First-principles data

Zr-doped SrTiO3 perovskite (1 Zr replacing Ti per 4 f.u.), epitaxial (111) film, misfit strain -2%, P1 symmetry, a ≤ b ≤ c in pseudocubic notation / r2SCAN+rVV10 (remark: not checked against measurements; for one orientation of the dopants; the cell is polar, so this may be a frozen ferroelectric's response; omits the quantum motion that keeps real SrTiO3 non-polar; includes local shifts around the defects) / P_ion (formal charges): 7.5 μC cm⁻²
rutile TiO2 with 2 Al for Ti and 1 O vacancy in 16 formula units, lowest arrangement found, (110) film strained 50% of the way to the lattice of MoO2, space group Cm, the ideal rutile cell's axes a ≤ b / DFT-PBEsol (remark: not checked against measurements; the rutile cell can't hold a distortion that may lower it; for one orientation of the dopants; the cell is polar, so this may be a frozen ferroelectric's response; undoped rutile TiO2 comes out much too soft; includes local shifts around the defects) / P_ion (formal charges): 9.5 μC cm⁻²
Er-doped, O-deficient anatase TiO2 (2 Er_Ti + 1 V_O in 12 f.u.), space group P1, fully optimized lattice, most stable atomic arrangement found, axes referred to ideal anatase with a ≤ b / r2SCAN+rVV10 (remark: not checked against measurements; the cell is polar, so this may be a frozen ferroelectric's response; includes local shifts around the defects) / P_ion (formal charges): 1.5 μC cm⁻²
perovskite-type BaTiO3, pseudomorphic (001) layer, equibiaxial strain -3%, crystal symmetry P4mm, pseudocubic axis convention a ≤ b / r2SCAN+rVV10 (remark: not checked against measurements; the cell is polar, so this may be a frozen ferroelectric's response) / P_ion (formal charges): 31.0 μC cm⁻²
rutile-structured TiO2 with Ti-site co-substitution of 1 Dy and 1 Ta per 8-f.u. supercell, most stable ordering identified (Cm), optimized at zero stress, undistorted rutile axes labeled so that a ≤ b / DFT (LDA) (remark: not checked against measurements; the cell is polar, so this may be a frozen ferroelectric's response; its symmetry isn't settled; undoped rutile TiO2 comes out much too soft; includes local shifts around the defects) / P_ion (formal charges): 3.1 μC cm⁻²
rutile TiO2 with 1 Si for Ti in 8 formula units, (110) film clamped to the lattice of MoO2, space group Cm, the ideal rutile cell's axes a ≤ b / DFT-PBEsol (remark: not checked against measurements; for one orientation of the dopants; the cell is polar, so this may be a frozen ferroelectric's response; undoped rutile TiO2 comes out much too soft; includes local shifts around the defects) / P_ion (formal charges): 2.5 μC cm⁻²
perovskite CaTiO3 supercell of 8 formula units with 2 Ti replaced by Sc and 1 O removed, stress-free P1 cell, most stable ordering found, pseudocubic frame with a ≤ b ≤ c / r2SCAN+rVV10 (remark: not checked against measurements; the cell is polar, so this may be a frozen ferroelectric's response; includes local shifts around the defects) / P_ion (formal charges): 13.3 μC cm⁻²
TiO2:Hf (rutile, 4 Hf_Ti in 8 f.u.), single stress-free SQS cell, Cm, axes as in undistorted rutile, a ≤ b / r2SCAN+rVV10 (remark: not checked against measurements; the cell is polar, so this may be a frozen ferroelectric's response; undoped rutile TiO2 comes out much too soft; includes local shifts around the defects) / P_ion (formal charges): 8.7 μC cm⁻²
Ti-site co-substituted SrTiO3 perovskite (1 Mg + 2 Ta, 4-f.u. cell), minimum-energy configuration among those sampled, fully optimized, P-1 symmetry, a ≤ b ≤ c in pseudocubic notation / r2SCAN+rVV10 (remark: not checked against measurements; its symmetry isn't settled; omits the quantum motion that keeps real SrTiO3 non-polar; includes local shifts around the defects) / P_ion (formal charges): 0.0 μC cm⁻²
rutile TiO2 with 2 Ge for Ti in 8 formula units, one quasi-random cell, stress-free, space group P1, the ideal rutile cell's axes a ≤ b / DFT-PBEsol (remark: not checked against measurements; functionals disagree on whether it's polar; the cell is polar, so this may be a frozen ferroelectric's response; undoped rutile TiO2 comes out much too soft; includes local shifts around the defects) / P_ion (formal charges): 2.2 μC cm⁻²
Ti-site co-substituted SrTiO3 perovskite (1 Mg + 2 Ta, 8-f.u. cell), stress-free P1 cell, most stable ordering found, pseudocubic frame with a ≤ b ≤ c / DFT-PBEsol (remark: not checked against measurements; the cell is polar, so this may be a frozen ferroelectric's response; its symmetry isn't settled; omits the quantum motion that keeps real SrTiO3 non-polar; includes local shifts around the defects) / P_ion (formal charges): 6.6 μC cm⁻²
rutile-structured TiO2 with Ti-site co-substitution of 2 In and 1 Mo per 8-f.u. supercell, most stable arrangement identified, unstressed, Imm2 (No. 44), ideal rutile frame with a ≤ b / r2SCAN+rVV10 (remark: not checked against measurements; the cell is polar, so this may be a frozen ferroelectric's response; undoped rutile TiO2 comes out much too soft; includes local shifts around the defects) / P_ion (formal charges): 16.8 μC cm⁻²
perovskite SrHfO3:La,N (1 La_Sr + 1 N_O per 8 f.u.), lowest-energy configuration found, zero stress, space group Pm, pseudocubic axes with a ≤ b ≤ c / DFT-PBEsol (remark: not checked against measurements; the cell is polar, so this may be a frozen ferroelectric's response; includes local shifts around the defects) / P_ion (formal charges): 1.4 μC cm⁻²
Ti-site co-substituted SrTiO3 perovskite (1 Zn + 2 Ta, 8-f.u. cell), stress-free P1 cell, most stable ordering found, pseudocubic frame with a ≤ b ≤ c / DFT (LDA) (remark: not checked against measurements; the cell is polar, so this may be a frozen ferroelectric's response; its symmetry isn't settled; omits the quantum motion that keeps real SrTiO3 non-polar; includes local shifts around the defects) / P_ion (formal charges): 6.7 μC cm⁻²
rutile TiO2 with 2 Ti replaced by Al and 1 oxygen vacancy in a supercell of 12 formula units, one quasi-random supercell, fully relaxed lattice, P1 symmetry, parent rutile axes a ≤ b / r2SCAN+rVV10 (remark: not checked against measurements; the cell is polar, so this may be a frozen ferroelectric's response; undoped rutile TiO2 comes out much too soft; includes local shifts around the defects) / P_ion (formal charges): 3.6 μC cm⁻²
rutile-structured TiO2 with Ti-site co-substitution of 2 Sc and 2 Ta per 8-f.u. supercell, lowest arrangement found, stress-free, space group Imma, the ideal rutile cell's axes a ≤ b / DFT (LDA) (remark: not checked against measurements; functionals disagree on whether it's polar; undoped rutile TiO2 comes out much too soft; includes local shifts around the defects) / P_ion (formal charges): 0.0 μC cm⁻²
TiO2:Sn (rutile, 1 Sn_Ti in 8 f.u.), coherent (101) epitaxy on MoO2, film symmetry P1, in the basis of the undistorted rutile cell / r2SCAN+rVV10 (remark: not checked against measurements; for one orientation of the dopants; the cell is polar, so this may be a frozen ferroelectric's response; undoped rutile TiO2 comes out much too soft; includes local shifts around the defects) / P_ion (formal charges): 6.2 μC cm⁻²
TiO2:Hf (rutile, 1 Hf_Ti in 8 f.u.), (110) film clamped to the lattice of IrO2, space group Imm2, the ideal rutile cell's axes a ≤ b / DFT-PBEsol (remark: not checked against measurements; functionals give different space groups; for one orientation of the dopants; the cell is polar, so this may be a frozen ferroelectric's response; undoped rutile TiO2 comes out much too soft; includes local shifts around the defects) / P_ion (formal charges): 32.1 μC cm⁻²
rutile TiO2 with 1 Mg for Ti and 2 Ta for Ti in 8 formula units, lowest arrangement found, stress-free, space group Imm2, the ideal rutile cell's axes a ≤ b / r2SCAN+rVV10 (remark: not checked against measurements; functionals disagree on how polar it is; the cell is polar, so this may be a frozen ferroelectric's response; undoped rutile TiO2 comes out much too soft; includes local shifts around the defects) / P_ion (formal charges): 5.9 μC cm⁻²
rutile TiO2 with 2 Ti replaced by Al and 1 oxygen vacancy in a supercell of 16 formula units, film orientation: (110), strain: 50% of that for lattice match to SnO2, configuration: lowest-energy found, space group: Cm, axes: ideal rutile (a ≤ b) / DFT-PBEsol (remark: not checked against measurements; the rutile cell can't hold a distortion that may lower it; for one orientation of the dopants; the cell is polar, so this may be a frozen ferroelectric's response; undoped rutile TiO2 comes out much too soft; includes local shifts around the defects) / P_ion (formal charges): 19.8 μC cm⁻²
perovskite-type SrTiO3, (001) film clamped to the lattice of SrNbO3, space group Ima2, pseudocubic axes a ≤ b / DFT (LDA) (remark: not checked against measurements; the cell is polar, so this may be a frozen ferroelectric's response; omits the quantum motion that keeps real SrTiO3 non-polar) / P_ion (formal charges): 30.3 μC cm⁻²
rutile TiO2 with 4 Ce for Ti in 8 formula units, one quasi-random cell, stress-free, space group P1, the ideal rutile cell's axes a ≤ b / DFT-PBEsol (remark: not checked against measurements; the rutile cell is partly reconstructed; the cell is polar, so this may be a frozen ferroelectric's response; undoped rutile TiO2 comes out much too soft; includes local shifts around the defects) / P_ion (formal charges): 23.0 μC cm⁻²
perovskite SrTiO3 with 1 La for Sr and 1 Al for Ti in 4 formula units, lowest arrangement found, (110) film at 0% biaxial strain, space group P1, pseudocubic axes a ≤ b / DFT-PBEsol (remark: not checked against measurements; for one orientation of the dopants; the cell is polar, so this may be a frozen ferroelectric's response; omits the quantum motion that keeps real SrTiO3 non-polar; includes local shifts around the defects) / P_ion (formal charges): 4.1 μC cm⁻²
perovskite SrTiO3 with 1 Mg for Ti and 1 O vacancy in 4 formula units, lowest arrangement found, stress-free, space group Pm, pseudocubic axes a ≤ b ≤ c / DFT-PBEsol (remark: not checked against measurements; the cell is polar, so this may be a frozen ferroelectric's response; omits the quantum motion that keeps real SrTiO3 non-polar; includes local shifts around the defects) / P_ion (formal charges): 8.7 μC cm⁻²